DFT results

We ran HSE06 on orthorhombic Rb2CuBr3Cl (Immm) and found that its sizes of the largest moments within atomic spheres (Cu) is 0.62 μB.

When monoclinic calcium silver cobalt fluoride CaAgCoF6 (Cc) is calculated with HSE06, the sizes of the largest moments within atomic spheres (Co) is 3.20 μB and the sizes of the largest moments within atomic spheres (F) is 0.11 μB.

When monoclinic potassium iron platinum oxide K2FePt2O6 (C2/m) is calculated with HSE06, the sizes of the largest moments within atomic spheres (Fe) is 3.50 μB.

We ran HSE06 on monoclinic magnesium manganese oxide Mg2Mn3O8 (C2/m) and found that its sizes of the largest moments within atomic spheres (Mn) is 2.65 μB.

We ran HSE06 on monoclinic vanadium tungsten telluride VWTe4 (Cm) and found that its sizes of the largest moments within atomic spheres (V) is 1.24 μB and its sizes of the largest moments within atomic spheres (W) is 0.32 μB.

We ran HSE06 on Ga2V4O9 (C2/c) and found that its sizes of the largest moments within atomic spheres (V) is 1.52 μB.

We ran HSE06 on trigonal potassium strontium chromium fluoride KSrCrF6 (P-31c) and found that its sizes of the largest moments within atomic spheres (Cr) is 2.44 μB.

When tetragonal KCrBr2F (P4/mmm) is calculated with HSE06, the sizes of the largest moments within atomic spheres (Cr) is 3.08 μB.

When monoclinic rubidium cobalt molybdenum chloride RbCoMoCl6 (C2) is calculated with HSE06, the sizes of the largest moments within atomic spheres (Co) is 2.68 μB and the sizes of the largest moments within atomic spheres (Mo) is 2.12 μB.

We ran HSE06 on monoclinic mercury palladium fluoride HgPdF5 (C2/c) and found that its sizes of the largest moments within atomic spheres (Pd) is 0.59 μB.

We ran HSE06 on triclinic bismuth manganese chromium oxide Bi2MnCrO6 (P1) and found that its sizes of the largest moments within atomic spheres (Mn) is 3.33 μB and its sizes of the largest moments within atomic spheres (Cr) is 2.45 μB.

When monoclinic nickel ruthenium antimonide NiRu3Sb8 (P2/m) is calculated with HSE06, the sizes of the largest moments within atomic spheres (Ru) is 0.35 μB.

We ran HSE06 on Rb2CuF4 (Cmce) and found that its sizes of the largest moments within atomic spheres (Cu) is 0.81 μB.

When monoclinic cobalt manganese oxide Co3Mn5O16 (Cm) is calculated with HSE06, the sizes of the largest moments within atomic spheres (Mn) is 2.68 μB, the sizes of the largest moments within atomic spheres (Co) is 0.93 μB and the sizes of the largest moments within atomic spheres (O) is 0.11 μB.

When CsTlRhCl6 (P312) is calculated with HSE06, the sizes of the largest moments within atomic spheres (Tl) is 0.27 μB.

When monoclinic W6PCl17 (C2) is calculated with HSE06, the sizes of the largest moments within atomic spheres (W) is 1.10 μB.

We ran HSE06 on cubic strontium aluminum iridium oxide Sr2AlIrO6 (Fm-3m) and found that its sizes of the largest moments within atomic spheres (Ir) is 0.86 μB and its sizes of the largest moments within atomic spheres (O) is 0.10 μB.

When triclinic ordered VBr1.5Cl1.5 (P1) is calculated with HSE06, the sizes of the largest moments within atomic spheres (V) is 1.73 μB.

We ran HSE06 on orthorhombic PbBi2Fe2TiO9 (Cmm2) and found that its sizes of the largest moments within atomic spheres (Fe) is 3.81 μB and its sizes of the largest moments within atomic spheres (O) is 0.23 μB.

We ran HSE06 on monoclinic C10H8CaCuO11 (C2/c) and found that its sizes of the largest moments within atomic spheres (Cu) is 0.78 μB.

We ran HSE06 on PdCrBr6 (C2/m) and found that its sizes of the largest moments within atomic spheres (Cr) is 2.91 μB and its sizes of the largest moments within atomic spheres (Br) is 0.35 μB.

When monoclinic silver rhodium fluoride Ag3RhF7 (Cm) is calculated with HSE06, the sizes of the largest moments within atomic spheres (Ag) is 0.27 μB and the sizes of the largest moments within atomic spheres (F) is 0.20 μB.

We ran HSE06 on cubic nickel telluride NiTe2 (Pa-3) and found that its sizes of the largest moments within atomic spheres (Ni) is 1.25 μB.

We ran HSE06 on orthorhombic lithium thallium cobalt fluoride LiTl2CoF6 (Immm) and found that its sizes of the largest moments within atomic spheres (Co) is 3.21 μB and its sizes of the largest moments within atomic spheres (F) is 0.11 μB.